First-principles data

Within DD-PBE0 on HSE06 geometries, the (V_Mg–Ti_Mg) defect complex in rock-salt MgO (net charge +1, electron spin 1/2, roughly Cs local symmetry) (remark: HSE06, which gave the structure, may spread the hole too far) is found to have a total magnesium spin population of -0.01 electrons, a total oxygen spin population of 1.01 electrons and a total titanium spin population of 0.00 electrons.